Calculated properties

Formula  Case  Functional  Closest H(ads)–Mo(surf) contact [Å]
atomic H adsorbed on Mo(110) precovered with 1.7 (CH3)3CN per nm²  1.75 nm² cell  rev-vdW-DF2  1.96